Calculated properties

monoclinic Ti$_{3}$Si$_{5}$Ge (C2) was studied in r2SCAN-L (remark: doubtful: it includes the strain energy of another functional's geometry), where its mixing enthalpy with respect to P6222 TiSi$_{2}$ and P6222 TiGe$_{2}$ equals 12.88 meV per atom.